{"formula": "yttrium scandate", "sg": "P6_3cm, #185", "xc": "DFT (r2SCAN)", "remark": "signs depend on the cell's orientation", "second harmonic generation (SHG) coefficient d33 [pm/V]": 0.85, "second harmonic generation (SHG) coefficient d31 [pm/V]": -0.38}